First-principles data

Calculations on bis(cyclopentadienyl)dihydridomolybdenum adsorbed on a full inhibitor layer of acetic acid (bound by AcOH → C2H3O* + O* + ½ H2; 3.9 per nm²) on clean Mo(110) surface (1.54 nm² supercell) with r²SCAN+rVV10 (remark: not checked against measurements) yield a molecular adsorption energy (negative if bound) of -0.13 eV. With LC-ωPBE-D3(BJ)/SMD//B3LYP-D4 with no outer waters, we obtain for the aqueous conversion of [Fe(HCO3)(OH)(H2O)4]⁺ (octahedral, sextet, ligand bound by 1 O, protonated at O) to [Fe(HCO3)(OH)(H2O)3]⁺ (octahedral, sextet, ligand bound by 2 O, protonated at O) (balanced by liquid water; ligand, in any protonation state: carbonate) (remark: not checked against measurements) a standard Gibbs energy change at 25 °C of 1.1 kJ/mol. Calculations on Ge replacing Ru at the peak of the γ-surface path for a 1/3[1-100] displacement on (0001) in elemental ruthenium (P63/mmc) with DFT-r2SCAN (remark: not checked against measurements; the reference site may not be converged) yield a segregation energy (on the site nearest the fault plane, negative if bound) of -0.615 eV and a change in the fault energy per 1% of sites (estimated for a dilute random solution) of -23.6 mJ/m². Calculations on substitutional C on the O site in monoclinic zirconium(IV) oxide (ground-state configuration in each charge state) with DFT-r2SCAN (remark: its two charges lie on unlike sites or axes; not checked against measurements) yield a transition level above valence band (+3/-2) of 2.21 eV, a pressure coefficient of the transition level's height above the valence band (+3/-2) of 17 meV/GPa and a pressure coefficient of the transition level's depth below the conduction band (+3/-2) of -16 meV/GPa. Calculations on a Si dangling bond (backed by three O) near the interface of SiO2 on Si(001) (3.1 Å into the amorphous SiO2 from interface 1, total charge +1, reaction: Si-H + H on an anion → bare Si + H2) with DFT-r2SCAN (remark: one path at one site in one model; the H2 is bound to the site; the same calculation in HSE06 missed its lab check) yield a forward barrier of 1.02 eV, a reverse barrier of 0.17 eV and a reaction energy (final less initial state) of 0.86 eV. With HSE06 ΔSCF on r²SCAN geometries, we obtain for the Ge-S pair (Ge(Si)–S(Si)) in diamond cubic elemental silicon (Fd-3m) (charge +2, atom: Si with 3 Si at 2.36 Å and 1 S at 2.40 Å, 2.4 Å from the defect) (remark: such values missed their lab check; one k-point can split like atoms by about 0.3 eV; the frozen core may make Si's shifts 10 to 20% too large) a core-level Si 2p binding-energy shift (relative to the perfect crystal) of 1.64 eV. With r²SCAN-D4//ωB97M-V, we obtain for the gas-phase reaction Ir(acac)(cod) + H2 → IrH(cod) + Hacac (acac: acetylacetonato, cod: 1,5-cyclooctadiene) (remark: not checked against measurements; the saddle lies below the separated products; oxidative addition wasn't searched) an activation enthalpy at 298 K (one step, from separated reactants) of 105.9 kJ/mol. With r²SCAN on r²SCAN+rVV10 geometries, we obtain for intact adsorbed AlMe2Cl on clean α-Al2O3(0001) slab (areal coverage of 0.73 per square nanometer) a shift of the vacuum level by the adsorbate (relative to the adsorbate-free surface) of -0.15 eV. Calculations on a vacancy of Hf next to a vacancy of O in HfSiO4 (I41/amd) (charge -3, spin 1/2, about Cs symmetry, nucleus: O with 1 Si at 1.63 Å and 2 Hf at 2.19 to 2.28 Å, 1.63 Å from the atom with the most spin) with DD-PBE0 on HSE06 geometries yield an isotropic ¹⁷O hyperfine coupling a of -79.8 MHz, an axial ¹⁷O hyperfine coupling b (A∥ = a + 2b) of -14.9 MHz and a net spin on the atom (in its Voronoi cell) of 0.095 electrons. Calculations on a Cl atom (bonded to Ga of the surface) of reacted Si2Cl6 (split into Cl5Si2 (on O) and Cl (on Ga)) on amorphous InGaZnO4 with 6.9 OH groups/nm² (areal coverage of 0.86 per square nanometer) with PBEsol ΔSCF on r²SCAN+rVV10 geometries (remark: its lab check passed, but had no case like this; one small patch, and a learned potential made the glass; the surface is metastable, as it has a lower form; other products may be lower) yield a core-level Cl 2p3/2 binding energy (from the vacuum level of the adsorbate-free surface, calibrated to one measured line) of 203.48 eV. Calculations on a C atom (bonded to 2 H and 2 C; one of 2 alike) of intact adsorbed Mg(EtCp)2 on α-cristobalite SiO2(101) with 4.9 Q³ silanols/nm² (areal coverage of 0.61 per square nanometer) with HSE06 ΔSCF on r²SCAN+rVV10 geometries (remark: not checked against measurements) yield a core-level C 1s binding-energy shift (relative to C bonded to 2 H and 2 C in gaseous Mg(EtCp)2) of -0.90 eV. Calculations on layered hexagonal AlN, held flat, with Zr substituted on 6.25% of cation sites and 2.08% of cation sites left vacant for charge compensation (fully relaxed, single Al44Zr3N48 SQS) with DFT-r2SCAN (remark: not checked against measurements) yield an energy relative to the wurtzite phase of 165.8 meV per formula unit.